At the optB88-vdW level, Pd3Te2 in R32, no. 155 shows a volume of 21.9 Å³ per atom. At the LDA level, Li4SSe in P4/mmm shows a bulk modulus of 42 GPa. At the MACE-MPA-0 (machine-learned potential) level, ordered Cs0.5Rb0.5HSe in P1, no. 1 (remark: doubtful: it relaxed to a cell whose proportions differ from the given one's by over 8%) shows an energy of mixing from CsHSe and RbHSe in the P-1 structure of 4.733 meV/atom. At the HSE06 level, Mn2CoGa in F-43m, no. 216 (remark: doubtful) shows a volume of 14.8 Å³ per atom. According to PET-MAD-S 1.6 (machine-learned potential), RbBrF in I4/mmm, no. 139 has an elastic constant C44 of 4.79 GPa, a Poisson's ratio (Hill average) of 0.319, a longitudinal speed of sound in a polycrystal of 3.050 km/s, a transverse speed of sound in a polycrystal of 1.573 km/s and an elastic Debye temperature of 175.4 K. At the r2SCAN level, spinel ZnGa2O4 in Fd-3m (+3% uniaxial strain along [110], other dimensions held) shows an energy relative to the unstrained cell of 9.245 meV/atom and a uniaxial stress, positive in tension of 9.335 GPa. At the LDA+SOC level, Ru3Cu2Ag in P3m1, no. 156 shows a density of states within about 0.2 eV of the Fermi level of 1.076 states/eV per atom and a largest spin moment on one atom of 0.001 μB. At the HSE06 level, Ba2SrIn2O6 in C2/m, no. 12 shows a calculated band gap of 3.09 eV.